* Ti8NbVCo2 [I4/mmm], +3% biaxial strain in the (001) plane: HSEsol+SOC density of states N(E) averaged over approximately EF ± 0.4 eV 1.120 states/eV per atom
* CaNiSi₂ [C2/m, no. 12]: HSE06 density of states N(E) averaged over approximately EF ± 0.4 eV 0.240 states/eV per atom, highest phonon frequency at q = 0 for the cell used in the calculation 373.1 cm-1
* Nb₄W [P1̄, no. 2]: HSE12s density of states N(E) averaged over approximately EF ± 0.4 eV 0.990 states/eV per atom
* Cs2RuBrCl5 [I4mm]: PBEsol density of states N(E) averaged over approximately EF ± 0.4 eV 0.458 states/eV per atom, spin polarization around the Fermi energy -91.79 %, GH 6.17 GPa, E_Hill 15.76 GPa, highest phonon frequency at q = 0 for the cell used in the calculation 322.6 cm-1, maximum spin magnetic moment on a single atom 1.306 Bohr magnetons
* InAl5P4Bi2 [P3m1]: rMS-RPBEl density of states N(E) averaged over approximately EF ± 0.4 eV 0.183 states/eV per atom
* TiCrRu₅Ir [Amm2, no. 38]: HSE06 density of states N(E) averaged over approximately EF ± 0.4 eV 0.743 states/eV per atom, highest phonon frequency at q = 0 for the cell used in the calculation 240.1 cm-1
* Sr₂IrPtN₂ [Pmmm, no. 47]: r2SCAN density of states N(E) averaged over approximately EF ± 0.4 eV 0.281 states/eV per atom
* Ta₂W₂S₇Se [P3m1, no. 156]: rVV10 density of states N(E) averaged over approximately EF ± 0.4 eV 0.354 states/eV per atom, GH 30.46 GPa, E_Hill 77.46 GPa, elastic stiffness c11 196.2 GPa, elastic stiffness c12 58.26 GPa, elastic stiffness c13 11.16 GPa
* WCo₂Ga [P4/mmm, no. 123]: r2SCAN density of states N(E) averaged over approximately EF ± 0.4 eV 0.556 states/eV per atom
* AgCuBi [F-43m]: r2SCAN-L density of states N(E) averaged over approximately EF ± 0.4 eV 0.379 states/eV per atom
* TaRu [Pmmn, no. 59], at the lattice parameters of MoRu: PBEsol density of states N(E) averaged over approximately EF ± 0.4 eV 1.072 states/eV per atom, isotropically averaged Drude plasma energy 6.664 eV, direction-averaged ρλ 5.656 10⁻¹⁶ Ω m²
* La₃Y₃InGa₂Ge₃ [C2, no. 5]: LDA density of states N(E) averaged over approximately EF ± 0.4 eV 0.719 states/eV per atom
* WMoRuNi [P1̄, no. 2]: HSE06 density of states N(E) averaged over approximately EF ± 0.4 eV 0.442 states/eV per atom
* LaCo2Si2 [Fmmm]: HSE12s+SOC density of states N(E) averaged over approximately EF ± 0.4 eV 0.264 states/eV per atom
* TiV2Rh9 [P-3m1]: MS-PBEl density of states N(E) averaged over approximately EF ± 0.4 eV 0.616 states/eV per atom, excess enthalpy over a mechanical mixture of Pm3̄m TiRh₃ and Pm3̄m VRh₃ -8.835 meV/atom
* Hf4S5Te3 [P3m1], on the lattice of Ti4S5Te3: r2SCAN density of states N(E) averaged over approximately EF ± 0.4 eV 0.257 states/eV per atom
* rock-salt InAs: SCAN+rVV10 density of states N(E) averaged over approximately EF ± 0.4 eV 0.468 states/eV per atom
* Mg₈NiRh₃ [C2/m, no. 12]: PBEsol density of states N(E) averaged over approximately EF ± 0.4 eV 0.345 states/eV per atom, GH 43.35 GPa, E_Hill 106.6 GPa, highest phonon frequency at q = 0 for the cell used in the calculation 322.4 cm-1, excess enthalpy over a mechanical mixture of I4/mmm Mg₂Rh and I4/mmm Mg₂Ni -3.240 meV/atom, νH 0.230
* Zr₂TaRu₆In₃ [Cmmm, no. 65]: mBEEF density of states N(E) averaged over approximately EF ± 0.4 eV 0.453 states/eV per atom
* Sr4LaZn [P4/mmm]: HSE06 density of states N(E) averaged over approximately EF ± 0.4 eV 1.162 states/eV per atom
* ordered Zr₀.₅Ti₂.₅Te₂ [Cmmm, no. 65]: rVV10 density of states N(E) averaged over approximately EF ± 0.4 eV 0.874 states/eV per atom, GH 30.47 GPa, E_Hill 75.97 GPa, highest phonon frequency at q = 0 for the cell used in the calculation 263.7 cm-1, excess enthalpy over a mechanical mixture of I4/mmm Zr₃Te₂ and I4/mmm Ti₃Te₂ 17.65 meV/atom, νH 0.246
* SrPt₂Al₉ [P6/mmm, no. 191], at the lattice parameters of SrCo₂Al₉: r2SCAN+rVV10 density of states N(E) averaged over approximately EF ± 0.4 eV 0.327 states/eV per atom
* BaCu [P6₃/mmc, no. 194]: PBEsol density of states N(E) averaged over approximately EF ± 0.4 eV 0.764 states/eV per atom
* Ca₅MgLa₄ [P2/m, no. 10]: HSE06 density of states N(E) averaged over approximately EF ± 0.4 eV 0.988 states/eV per atom
* Ga₆N₂P₃As [P3m1, no. 156], under biaxial strain of +3% in the (0001) plane, other dimensions fixed: HISS density of states N(E) averaged over approximately EF ± 0.4 eV 0.023 states/eV per atom, strain-induced change in total energy 23.70 meV/atom, average in-plane normal stress (+ tensile, − compressive) 6.860 GPa
* Nb6Mn4AgPd [I4/mmm]: HISS density of states N(E) averaged over approximately EF ± 0.4 eV 0.502 states/eV per atom, highest phonon frequency at q = 0 for the cell used in the calculation 311.6 cm-1, excess enthalpy over a mechanical mixture of P4/mmm Nb₃Mn₂Pd and P4/mmm Nb₃Mn₂Ag 8.490 meV/atom
* VCrNi₈ [P4/m, no. 83]: PBEsol density of states N(E) averaged over approximately EF ± 0.4 eV 1.346 states/eV per atom, GH 109.4 GPa, E_Hill 285.7 GPa, highest phonon frequency at q = 0 for the cell used in the calculation 285.1 cm-1, excess enthalpy over a mechanical mixture of I4/m VNi₄ and I4/m CrNi₄ -1.404 meV/atom, νH 0.306
* TiFe2In [Fm-3m]: r2SCAN (remark: doubtful) density of states N(E) averaged over approximately EF ± 0.4 eV 0.805 states/eV per atom, spin polarization around the Fermi energy -41.44 %, maximum spin magnetic moment on a single atom 2.759 Bohr magnetons
* TiHfTaGe₆ [P2, no. 3]: HSE03 density of states N(E) averaged over approximately EF ± 0.4 eV 0.271 states/eV per atom
* Ca₂HfZrP₄ [P2/m, no. 10]: MS-PBEl density of states N(E) averaged over approximately EF ± 0.4 eV 0.131 states/eV per atom
* RhNiZn₂ [I4/mmm, no. 139]: PBEsol density of states N(E) averaged over approximately EF ± 0.4 eV 0.435 states/eV per atom
* Tl2O2ClI [Pmm2]: LDA density of states N(E) averaged over approximately EF ± 0.4 eV 0.153 states/eV per atom